Simulation summary

Sb4O5Cl2 (P21/c, #14), S_Cl defect, 1 of 8 replaced
functional: DFT (LDA)
remark: doubtful: it includes the strain energy of another functional's geometry
substitutional energy: 2.13 eV

TaPt2S2Se4 (Cm, #8)
functional: r2SCAN+D3(BJ)
average DOS within approximately ±0.4 eV of the Fermi level: 0.365 states/eV per atom

Ca2HfO4(100) surface (Pbam, #55), d_slab = 11.4 Å
functional: DFT-r2SCAN
valence band maximum below the vacuum level: 5.87 eV

Sr3Pt4Zn4 (Immm), neutral Zn vacancy (3-fold site), 33-atom cell
functional: DFT-PBEsol
average DOS within approximately ±0.4 eV of the Fermi level: 0.346 states/eV per atom

rhombohedral Sb (R-3m)
functional: r2SCAN+SOC
remark: doubtful: the k-mesh, or the interpolation on it, may be too coarse
average DOS within approximately ±0.4 eV of the Fermi level: 0.131 states/eV per atom

Ba9In4(101) surface (I4/m, #87), d_slab = 16.2 Å
functional: DFT-HSE06
vacuum work function: 2.24 eV

Sr3Cu2Sn7 (P2/m, #10), neutral V_Sn defect (site 3 of 4), supercell size: 24 atoms, reference: pure elements
functional: DFT-HSE06
remark: doubtful: it includes the strain energy of another functional's geometry
formation energy E_f: 0.75 eV

Cs2PbCl6 (P-3m1, #164)
functional: SevenNet-l3i5 (machine-learned potential)
remark: doubtful: it relaxed to a cell whose proportions differ from the given one's by over 8%
lowest zone-center optical phonon frequency (negative if imaginary): 24.74 cm-1

YCu3P2 (P-1)
functional: optPBE-vdW
average DOS within approximately ±0.4 eV of the Fermi level: 0.244 states/eV per atom

Ti2VFe (P4/mmm, #123), Ta_V defect, 1 of 8 replaced
functional: OFR2
remark: doubtful: it includes the strain energy of another functional's geometry
substitutional energy: -0.01 eV

stannite-type Cu2HgGeS4(100) surface, d_slab = 8.2 Å
functional: HSE12
calculated bandgap energy: 0.00 eV
experiment: bulk Cu2HgGeS4 (high-temperature orthorhombic, Pmn21): band gap 1.6 eV

Al2In4N4SbP (Cm, #8)
functional: MACE-MPA-0 (machine-learned potential)
polycrystalline transverse sound velocity: 2.379 km/s
Debye characteristic temperature from elastic data: 304.0 K